DFT-r2SCAN gives Ti4MoSi3 [Cmmm] (at 6 GPa) a volume of 14.3 Å^3/atom. MACE-MPA-0 (machine-learned potential) gives CaMg2CrSe4 [Fmmm] (remark: not the ground state) a bulk modulus K of 60 GPa. DFT-r2SCAN predicts that Na2FeH4 [Fmmm] (spins 120° spiral) has a net spin moment of 0.00 μ_B/atom. AM05 predicts that Cr2Fe [Cmcm] (remark: doubtful: it includes the strain energy of another functional's geometry) has an energy relative to the Fmmm phase of 44.05 meV atom⁻¹. DFT-r2SCAN predicts that Na2LaYS4 [P2/m] has a formation energy per atom of -2.15 eV per atom. DFT-PBEsol predicts that Sc4Sb2PSe [P4/mmm] (same cell size and shape as Sc4As2PSe) has a C33 of 313.0 GPa, a C44 of 33.29 GPa, a Poisson's ratio from the Hill-averaged bulk and shear moduli of 0.297, a longitudinal sound velocity vl (polycrystalline) of 6.078 km s⁻¹, a polycrystalline shear wave velocity of 3.263 km s⁻¹ and a θD^el of 404.6 K. DFT-r2SCAN predicts that MnCu3 [Pm-3m] (remark: not the ground state) has an electronic density of states near the Fermi level (within about 0.2 eV) of 0.449 states/eV per atom, a ⟨vF⟩ of 6.348 10⁵ m/s, a spin polarization near EF of -30.58 %, a polycrystalline shear modulus in the Voigt-Reuss-Hill approximation of 45.79 GPa, a VRH-averaged elastic modulus E of 123.0 GPa and a C11 of 157.3 GPa. PET-OMat-S (machine-learned potential) gives Mg4La2AuAg [Amm2] (Amm2 configuration, 67% heteroatomic pairs) a volume of 25.1 Å^3/atom. DFT-PBEsol gives Rh2CoPtAl4 [R-3m] (-1% isotropic strain within the (0001) plane) an electronic density of states near the Fermi level (within about 0.2 eV) of 0.513 states/eV per atom, a spin polarization near EF of 18.60 %, a largest single-site spin moment (m_max) of 0.566 μ_B, a strain energy Es of 3.399 meV atom⁻¹ and an average in-plane normal stress (+ tensile, − compressive) of -4.093 GPa. OFR2 predicts that Sc3Ni [Cmcm] (-4.5% isotropic strain within the (001) plane) has an electronic density of states near the Fermi level (within about 0.2 eV) of 1.208 states/eV per atom. PET-OMat-S (machine-learned potential) predicts that KSc2Cl6 [P-31m] has a formation energy per atom of -2.23 eV per atom. DFT-PBEsol predicts that Pr2PdZnO6 [R-3] has a volume of 11.9 Å^3/atom.